Calculated properties

According to optB88-vdW, NbMoN2 (No. 187) has a bulk modulus B of 324 GPa.

According to r²SCAN, Sn13C (I-4m2) (at 2 GPa) has a length of lattice vector a of 4.429 Å, a c of 44.21 Å, a theoretical density of 5.957 g/cm3, a mean distance to the closest neighbouring atom of 2.696 Å, a minimum distance from Sn to its nearest neighbors of 2.421 Å and a first-shell Sn bond distance (max.) of 2.792 Å.

According to GGA-PBEsol, NaCa2GaO4 (No. 121) has a lowest zone-center optical phonon frequency (negative if imaginary) of 147.4 cm-1, an average ε∞ of 3.316, a long-wavelength index of refraction (isotropic average) of 1.821 and a ne − no of -0.011.

According to PBEsol+DMFT, Fe7InN2 (Fm-3m) (+0.75% biaxial strain in the (001) plane) has a maximum PM-phase persistent d-shell moment of 2.707 μB and a largest instantaneous d-shell moment m_inst of 2.881 μB.